1. zinc-blende gallium(III) arsenide [F-43m], arsenic vacancy (VAs), charge +3, atom: Ga with 3 As at 2.39 Å, 3.0 Å from the defect: PBEsol ΔSCF on r²SCAN geometries (remark: such values missed their lab check, which had only other elements; one k-point can split like atoms by about 0.3 eV; less sure, as charge may have moved towards the hole) ΔBE(Ga 2p) vs. defect-free bulk 1.10 eV
2. clean (100) facet of the cubic polymorph of TaN (distorted structure), surface Ta atom (bonded to 5 N, and to F of the adsorbate; 0.5 Å below the adsorbate-free surface's top heavy atom; one of 2 alike) beside reacted XeF2 (split into Xe (on Ta) and 2 × F (on Ta)), at a coverage of 0.65/nm²: r²SCAN ΔSCF on r²SCAN+rVV10 geometries (remark: its lab check passed, but had no case like this; the thin slab distorts; the surface is metastable, as it has a lower form; the slab is probably too thin, so it may be 0.4 eV off; its calibration, in a metal, may not carry over; other products may be lower) Ta 4f7/2 BE (vs. E_F, one-point calibration to experiment) 24.33 eV
3. the gas-phase reaction SBr → S + Br: r²SCAN-D4//PBE0-D3(BJ) (remark: not checked against measurements) enthalpy of bond dissociation at 298 K 259.4 kJ mol⁻¹
4. two-atom system of uncharged N and Hf in free space, lowest-energy state found, μ > 0 for Hf(δ+) polarity: scalar-relativistic r²SCAN permanent dipole moment (PDM) at R = 1.1 Å -0.99 D, permanent dipole moment (PDM) at R = 1.2 Å 0.21 D, permanent dipole moment (PDM) at R = 1.3 Å 1.50 D, permanent dipole moment (PDM) at R = 1.4 Å 2.70 D, permanent dipole moment (PDM) at R = 1.5 Å 3.72 D
5. aqueous cleavage of the Si-N bond of Si(OH)3-NH2 (a cluster model of silicon nitride) by water (helped by NH4⁺), associative attack at 1 molar etchant, with 3 more water molecules included explicitly: ωB97M-V/SMD//B3LYP-D4 (remark: this method missed its lab check) E_el(reactant complex) − E_el(separated reactants) -51.0 kJ mol⁻¹, electronic energy of the first transition structure (Si–O formation accompanied by H transfer) measured from the reactants at infinite separation -26.2 kJ mol⁻¹, first-intermediate (adduct) electronic energy relative to the free reactants -44.7 kJ mol⁻¹, TS2 electronic energy (2 × H transfer, vs. free reactants) -32.2 kJ mol⁻¹, E_el(INT2, adduct) − E_el(separated reactants) -85.9 kJ mol⁻¹, electronic energy of TS3 (Si-N bond cleavage) relative to the separated reactants -62.4 kJ mol⁻¹
6. As substituting for one Ta atom at a depth of 1.2 Å in Si-terminated TaSi2(10-12): RPBE on rescaled rev-vdW-DF2 geometries (remark: the same calculation in rev-vdW-DF2 missed its lab check on pure metals; metastable, as the impurity lies lower away from the site) substitution energy E_sub with AsH3 gas minus 3/2 H2 as the As reservoir and solid Ta as the Ta reservoir 2.22 eV
7. surface reaction SiH2Cl_ads → SiH2_ads + Cl_ads on tetragonal MoSi2(110) terminated by both Mo and Si atoms: r²SCAN+rVV10//rev-vdW-DF2 (remark: not checked against measurements) reaction energy with each species adsorbed separately -0.58 eV
8. reaction Ru(EtCp)(dmpd)* → Ru(cyclo[C(CHCH3)CHCHCHCH])(dmpd)* + H* on Ru(0001) precovered with 0.6 (EtCp) per nm², 1.59 nm² cell, dmpd: 2,4-dimethylpentadienyl: rev-vdW-DF2 (remark: this method missed its lab check on clean surfaces' barriers) intrinsic activation energy of the surface step, from the adsorbed reactant 0.38 eV, transition-state energy relative to that on the clean surface, both referenced to the gas phase 0.30 eV
9. CrB-type tantalum monoboride: TASK (remark: not checked against measurements) Sharvin conductance per unit area through the (111) plane 0.490 ×10¹⁵ S/m², ⟨G/A⟩ in the ballistic limit, averaged over all plane normals 0.511 ×10¹⁵ S/m²
10. TiN(001)/a-ZrO2/TiN(001) stack with 5.2 extra O atoms per nm², mean line of the regular Ti atoms inside the electrode in a stack: PBEsol on r²SCAN geometries (remark: one small model of the interface) std. dev. over atoms of the initial-state Ti 2p BE shift 0.03 eV
11. silicon carbide [P63mc], titanium occupying the silicon site at a single Shockley fault with (3,1) stacking on the (0001) plane, 4H, Zhdanov notation read toward the Si face, charge state 0, relative to the same defect on the bulk cubic site: r²SCAN (VASP) (remark: not checked against measurements) site energy at 0.9 Å from the fault center toward the anion face (cubic stacking) 0.102 eV, segregation energy in a hexagonally stacked layer 1.6 Å from the fault centre towards the cation face 0.087 eV, site energy at 3.5 Å from the fault center toward the anion face (cubic stacking) 0.006 eV, segregation energy in a hexagonally stacked layer 4.1 Å from the fault centre towards the cation face -0.009 eV, segregation energy in a hexagonally stacked layer 14.2 Å from the fault centre towards the cation face 0.111 eV
12. rutile germania, oxygen-site carbon (CO): r²SCAN nearest-neighbor C-Ge distance (charge state 0) 1.95 angstrom, C off-site displacement, q = 0 0.04 angstrom
13. adsorbate-free W (110) facet, C atom (in CO; bonded to O, and to 3 W of the surface) of the adsorbed product of the step Ru(dmbd)(CO)3 → Ru(dmbd)(CO)2* + CO* (dmbd = 2,3-dimethylbutadiene), at a coverage of 0.88/nm²: r²SCAN+rVV10 (remark: the product may have lower forms) bond distance R(C–O) 1.25 angstrom, shortest adsorbate–surface C–W distance 1.97 angstrom, maximum C–W bond distance to the substrate 2.50 angstrom, z − z(top heavy atom of the adsorbate-free surface) 1.4 angstrom
14. process e⁻ + CF3OCHF2 → CHF2O + CF3⁻ (dissociative attachment, gas phase), parent molecule: difluoromethyl trifluoromethyl ether: ωB97M-V//ωB97X-D3(BJ) (remark: not checked against measurements) thermochemical threshold at 0 K 2.63 eV
15. perovskite CaTiO3:Sc,F (1 Sc_Ti + 1 F_O per 8 f.u.), 0 K clamped monodomain response, lowest-energy atomic arrangement found, zero-stress geometry in P1, axes a_pc ≤ b_pc ≤ c_pc: GGA-PBEsol (remark: the same calculation in r2SCAN+rVV10 missed its lab check; functionals disagree on how polar it is; the cell is polar, so this may be a frozen ferroelectric's response; r2SCAN+rVV10 overestimates undoped CaTiO3's permittivity) average static dielectric constant 155, a-axis static dielectric constant 142, static ε_r along b 220, zero-frequency relative permittivity for E ∥ c 103
16. gaseous Ti(CF3)Cl3: PBE0-D3(BJ) coordination bond length Ti-C, central atom to ligand 2.132 angstrom, coordination bond length Ti-Cl, central atom to ligand 2.158 angstrom, IAO charge on the central Ti 1.19 e, Bader charge of the central Ti atom 2.02 e
17. Al substituting for Co at the Σ9 (221)[1-10] symmetric tilt grain boundary in fluorite CoSi2, one solute atom per 1.27 nm²: GGA-PBEsol (remark: not checked against measurements; the fracture surfaces are metastable) Rice-Wang embrittlement energy per solute atom, signed negative for embrittlers and positive for cohesion enhancers, solute not redistributed after cleavage -0.64 eV
18. orthorhombic Pca2_1 ZrO2 with Y and Gd on 6.25% and 6.25% of the cation sites and compensating V_O on 3.12% of the O sites, fully relaxed, one Zr28Y2Gd2O62 special quasirandom structure (SQS), single-domain, x_1 along the long axis and x_3 along P, with P referenced to fluorite: GGA-PBEsol (remark: not checked against measurements; a more distorted form of the stress-free polar phase is lower) elastic constant C44 66 GPa, elastic constant C55 64 GPa, elastic constant C66 94 GPa
19. diamond cubic silicon [Fd-3m], substitutional tantalum (TaSi), off-centre Ta configuration with q = +1, phonon–electron scattering omitted: HSE06 (partly with r²SCAN force constants) + T-matrix and Boltzmann transport (remark: the same calculation in r2SCAN missed its lab check on dopants that give free carriers; rough, as it's largely extrapolated to long waves; from a small supercell, whose images affect the defect strongly) k_L (300 K, defect conc. 1e21 cm⁻³) 14.4 W/m-K
20. C-doped GaAs (F-43m, 3.4×10²⁰ cm⁻³, 1.56% of Ga sites substituted), neutral dopants arranged periodically, fixed undoped r2SCAN cell, without spin-orbit interaction: LAK on r²SCAN geometries (remark: not checked against measurements) energy of the L-point electron valley measured from the conduction-band edge, without doping 0.271 eV
21. bare a-InGaZnO4 surface, surface Ga atom (bonded to H and 3 O; 1.8 Å below the adsorbate-free surface's top heavy atom) beside reacted SiH4 (split into SiH3 (on O) and H (on Ga)), at a coverage of 0.86/nm²: PBEsol ΔSCF on r²SCAN+rVV10 geometries (remark: its lab check passed, but had no case like this; one small patch, and a learned potential made the glass; its calibration, in a metal, may not carry over; other products may be lower) Ga 2p3/2 core-level binding energy (CLBE, from the surface's pre-adsorption vacuum level, aligned to one measured peak) 1122.81 eV
22. In-Ga-Zn oxide (amorphous, 5:1:6 metal atomic ratio), In atom (bonded to 6 O; 3.79 Å from the defect) at an O vacancy holding two H (charge +2; as one H on metal and a hydroxyl; the missing O was bonded to 1 In, 1 Ga and 1 Zn; nearest metals Zn at 1.7 Å, Ga at 2.0 Å, In at 2.8 Å, Zn at 3.3 Å and Zn at 3.3 Å): r²SCAN (remark: not checked against measurements; a learned potential made the glass; without the cell's charged background, about 0.2 eV higher per unit of positive charge; with the core hole its sign may differ) In 1s XPS binding energy shift (initial-state approximation) referenced to the mean of all In sites in the defect-free film 0.15 eV, initial-state In 1s core-level binding energy shift relative to the same atom in the defect-free structure -0.17 eV
23. substitutional N on the O site in amorphous In-Ga-O (In:Ga = 1:5), site: O, original coordination: 3 Ga (1.84, 1.90, 1.98 Å), Fermi level: CBM, reference states: ½N2 and ½O2: DD-PBE0 (remark: a learned potential made the glass; not checked against measurements, and a related check on crystals missed; one site in one model; includes a lasting rearrangement of the glass) E_f (q = -1) 2.98 eV
24. clean Ge(111)-(2×2) adatom reconstruction, reaction SiHCl3(g) → SiHCl2* + Cl* (dissociative adsorption; SiHCl2 goes to the Ge adatom and Cl to the Ge rest atom) at an adatom and the nearest rest atom (bare Ge and bare Ge), 1.66 nm² slab cell: RPBE//r²SCAN+rVV10 (remark: not checked against measurements) adsorption energy before reaction (negative if bound) 0.29 eV, energy of reaction, from isolated reactants to product -0.19 eV